Q: What does r²SCAN-D4//ωB97X-D3(BJ) give for the ligand redistribution CuCl(g) + SiH2I2(g) → CuI(g) + SiH2ClI(g) (remark: not checked against measurements)?
A: The enthalpy of reaction at 298 K is -55.6 kJ/mol.

Task: estimate the ωB97M-V//ωB97X-D3(BJ) result for the gas-phase oxidative addition RhCp + Si2H6 → Rh(SiH3)2Cp (remark: this method missed its lab check on transition metals' reaction enthalpies).
Answer: enthalpy of reaction at 298 K -203.8 kJ/mol, Gibbs free energy of reaction at 100 °C and 1 bar -144.2 kJ/mol, Gibbs free energy of reaction at 200 °C and 1 bar -127.4 kJ/mol, Gibbs free energy of reaction at 300 °C and 1 bar -110.7 kJ/mol and Gibbs free energy of reaction at 400 °C and 1 bar -94.1 kJ/mol

Q: What does PBE0-D3(BJ) give for the gas-phase reaction BiI3 + NH3 → BiI2(NH2) + HI (remark: not checked against measurements)?
A: The reaction enthalpy at 298 K is 124.4 kJ/mol and the reaction entropy at 298 K and 1 bar is 19 J/(mol K).

Q: What does CCSD(T)//ωB97X-D3(BJ) give for the gas-phase reaction H2O + SiF(OSiH3)3 → HF + Si(OH)(OSiH3)3 (second reactant: a molecular model of a fluoride; surface modeled: silica) (remark: not checked against measurements)?
A: The enthalpy of reaction at 298 K is 38.6 kJ/mol.

Task: estimate the PBE0-D3(BJ) result for the gas-phase reaction SiH2(NHtBu)2 + NH3 → SiH2(NH2)(NHtBu) + tBuNH2 (remark: not checked against measurements).
Answer: reaction enthalpy at 298 K 3.1 kJ/mol and reaction entropy at 298 K and 1 bar 37 J/(mol K)

Q: What does ωB97M-V//PBE0-D3(BJ) give for the gas-phase reaction AlBr2I → AlBr2 + I (remark: not checked against measurements)?
A: The reaction enthalpy at 298 K is 321.6 kJ/mol.

Task: estimate the RPBE//PBE0-D3(BJ) result for the gas-phase reaction dmbd → CH3C(CH2)CCH2 + CH3 (dmbd: 2,3-dimethylbutadiene).
Answer: reaction enthalpy at 298 K 324.1 kJ/mol

Task: estimate the ωB97M(2)//PBE0-D3(BJ) result for the gas-phase reaction SiMe3(OMe) + HF → SiMe2F(OMe) + CH4.
Answer: reaction enthalpy at 298 K -160.2 kJ/mol

Q: What does ωB97M-V//PBE0-D3(BJ) give for the gas-phase reaction Al(N(CH3)2)2(Me-amd) → Al(CH3NC(CH2)NCH3)(N(CH3)2) + HN(CH3)2 (Me-amd: N,N'-dimethylacetamidinate) (remark: not checked against measurements)?
A: The reaction enthalpy at 298 K is 222.9 kJ/mol.

Task: estimate the r²SCAN-D4//ωB97X-D3(BJ) result for the gas-phase ligand exchange TaCl5 + BH3 → TaHCl4 + BH2Cl (remark: not checked against measurements).
Answer: enthalpy of reaction at 298 K 25.0 kJ/mol

Task: estimate the ωB97M-V//ωB97X-D3(BJ) result for the bimolecular gas-phase abstraction step SiH3 + MoO2Cl2 → SiH3Cl + MoO2Cl (remark: this method missed its lab check on transition metals' reaction enthalpies).
Answer: enthalpy of reaction at 298 K -62.0 kJ/mol, Gibbs free energy of reaction at 100 °C and 1 bar -68.4 kJ/mol, Gibbs free energy of reaction at 200 °C and 1 bar -69.9 kJ/mol, Gibbs free energy of reaction at 300 °C and 1 bar -71.2 kJ/mol and Gibbs free energy of reaction at 400 °C and 1 bar -72.5 kJ/mol

Q: What does PBE0-D3(BJ) give for the gas-phase reaction AsH2(NiPr2) → AsH3 + iPrN=CMe2 (remark: not checked against measurements)?
A: The reaction enthalpy at 298 K is 33.0 kJ/mol and the reaction entropy at 298 K and 1 bar is 173 J/(mol K).

Task: estimate the ωB97M-V//PBE0-D3(BJ) result for the gas-phase reaction Zr(NHiPr)(NMe2)3 → ZrH(NMe2)3 + HN=CMe2 (remark: not checked against measurements).
Answer: reaction enthalpy at 298 K 169.9 kJ/mol, reaction Gibbs free energy at 298 K and 1 bar 118 kJ/mol, reaction Gibbs free energy at 500 K and 1 bar 80 kJ/mol and reaction Gibbs free energy at 700 K and 1 bar 42 kJ/mol

Q: What does r²SCAN-D4//ωB97X-D3(BJ) give for the gas-phase insertion pathway from NbBr5 + SiF2 to Nb(SiBrF2)Br4 (remark: the same calculation in ωB97M-V missed its lab check on transition metals' reaction enthalpies)?
A: The enthalpy of reaction at 298 K is -141.5 kJ/mol.

Task: estimate the r²SCAN+rVV10//PBE0-D3(BJ) result for the gas-phase reaction NCCHO → HCN + CO (remark: not checked against measurements).
Answer: reaction enthalpy at 298 K 3.7 kJ/mol

Task: estimate the ωB97M-V//ωB97X-D3(BJ) result for the gas-phase silylation ScCp3 + SiH4 → Sc(SiH3)Cp2 + CpH (remark: not checked against measurements).
Answer: enthalpy of reaction at 298 K 101.6 kJ/mol, Gibbs free energy of reaction at 100 °C and 1 bar 77.3 kJ/mol, Gibbs free energy of reaction at 200 °C and 1 bar 71.5 kJ/mol, Gibbs free energy of reaction at 300 °C and 1 bar 66.0 kJ/mol and Gibbs free energy of reaction at 400 °C and 1 bar 60.5 kJ/mol

Q: What does PW6B95-D3(BJ)//ωB97X-D3(BJ) give for the bimolecular gas-phase O-transfer step from RuOF4 + CO to RuF4 + CO2 (remark: the same calculation in ωB97M-V missed its lab check on transition metals' reaction enthalpies)?
A: The enthalpy of reaction at 298 K is -232.4 kJ/mol.

Q: What does CCSD(T)//ωB97X-D3(BJ) give for the gas-phase reaction MoCl5 + SiF(OSiH3)3 → MoCl4F + SiCl(OSiH3)3 (second reactant: a molecular model of a fluoride; surface modeled: silica) (remark: not checked against measurements)?
A: The enthalpy of reaction at 298 K is 51.2 kJ/mol.

Task: estimate the PW6B95-D3(BJ)//ωB97X-D3(BJ) result for the gas-phase reaction of Al(CH3)2Cl with HN(CH3)2 to form Al(N(CH3)2)(CH3)2 by proton transfer and HCl elimination.
Answer: enthalpy of reaction at 298 K 75.4 kJ/mol

Task: estimate the CCSD(T)//ωB97X-D3(BJ) result for the ligand redistribution MoO2Br2(g) + SiH2Cl2(g) → MoO2BrCl(g) + SiH2BrCl(g) (remark: not checked against measurements).
Answer: enthalpy of reaction at 298 K 12.2 kJ/mol

Task: estimate the PBE0-D3(BJ)//ωB97X-D3(BJ) result for the ligand redistribution TiBr4(g) + Si2H6(g) → TiHBr3(g) + SiH3SiH2Br(g) (remark: not checked against measurements).
Answer: enthalpy of reaction at 298 K 92.2 kJ/mol

Task: estimate the PBE0-D3(BJ) result for the gas-phase reaction RhCl(CO)2 + H2 → RhH(CO)2 + HCl (remark: not checked against measurements).
Answer: reaction enthalpy at 298 K 77.0 kJ/mol and reaction entropy at 298 K and 1 bar 31 J/(mol K)

Task: estimate the PBE0-D3(BJ) result for the gas-phase reaction Ga(tBu)Cl2 → GaHCl2 + Me2C=CH2 (remark: not checked against measurements).
Answer: reaction enthalpy at 298 K 109.4 kJ/mol and reaction entropy at 298 K and 1 bar 161 J/(mol K)

Q: What does r²SCAN-D4//ωB97X-D3(BJ) give for the gas-phase proton-transfer reaction WOF4 + HI → WOF3I + HF (remark: the same calculation in ωB97M-V missed its lab check on transition metals' reaction enthalpies)?
A: The enthalpy of reaction at 298 K is 42.8 kJ/mol.

Task: estimate the ωB97M-V//PBE0-D3(BJ) result for the gas-phase reaction Al(OMe)3 + HF → AlF(OMe)2 + MeOH (remark: not checked against measurements).
Answer: reaction enthalpy at 298 K -46.6 kJ/mol, reaction Gibbs free energy at 298 K and 1 bar -55 kJ/mol, reaction Gibbs free energy at 500 K and 1 bar -62 kJ/mol and reaction Gibbs free energy at 700 K and 1 bar -69 kJ/mol

Task: estimate the r²SCAN-D4//ωB97X-D3(BJ) result for the gas-phase protolysis Ru(EtCp)(dmpd) + N2H4 → Ru(NH2NH)(dmpd) + EtCpH (EtCpH: 1-ethylcyclopentadiene, dmpd: 2,4-dimethylpentadienyl) (remark: the same calculation in ωB97M-V missed its lab check on transition metals' reaction enthalpies).
Answer: enthalpy of reaction at 298 K 170.6 kJ/mol

Task: estimate the ωB97M-V//PBE0-D3(BJ) result for the gas-phase reaction NiCp2 + HF → NiCpF + CpH (remark: not checked against measurements; unsure, as CCSD(T) disagrees).
Answer: reaction enthalpy at 298 K 57.3 kJ/mol, reaction Gibbs free energy at 298 K and 1 bar 45 kJ/mol, reaction Gibbs free energy at 500 K and 1 bar 37 kJ/mol and reaction Gibbs free energy at 700 K and 1 bar 31 kJ/mol

Q: What does ωB97M-V//PBE0-D3(BJ) give for the gas-phase reaction Sc(NHMe)3 → ScH(NHMe)2 + HN=CH2 (remark: not checked against measurements)?
A: The reaction enthalpy at 298 K is 205.0 kJ/mol, the reaction Gibbs free energy at 298 K and 1 bar is 159 kJ/mol, the reaction Gibbs free energy at 500 K and 1 bar is 126 kJ/mol and the reaction Gibbs free energy at 700 K and 1 bar is 93 kJ/mol.

Task: estimate the r²SCAN-D4//ωB97X-D3(BJ) result for the ligand redistribution RhCl(PF3)2(g) + AlH3(g) → RhH(PF3)2(g) + AlH2Cl(g) (remark: not checked against measurements).
Answer: enthalpy of reaction at 298 K -59.6 kJ/mol

Task: estimate the r²SCAN-D4//ωB97X-D3(BJ) result for the gas-phase oxidative addition Mo(CH2CHCH2)Cp(CO) + NH3 → MoH(CH2CHCH2)(NH2)Cp(CO) (remark: the same calculation in ωB97M-V missed its lab check on transition metals' reaction enthalpies).
Answer: enthalpy of reaction at 298 K -25.3 kJ/mol

Task: estimate the CCSD(T)//ωB97X-D3(BJ) result for the gas-phase oxidative addition Ir(MeCp) + Si2H6 → Ir(MeCp)(SiH3)2 (remark: the same calculation in ωB97M-V missed its lab check on transition metals' reaction enthalpies; strong spin-orbit coupling is left out).
Answer: enthalpy of reaction at 298 K -365.3 kJ/mol

Task: estimate the CCSD(T)//PBE0-D3(BJ) result for the gas-phase reaction Ni(tmeda)Cl2 → Ni(CH3N(CH2)CH2CH2N(CH3)CH3)Cl + HCl (tmeda: tetramethylethylenediamine) (remark: not checked against measurements; the program warned about an electronic state; a ground state's spin is unsure).
Answer: reaction enthalpy at 298 K 239.1 kJ/mol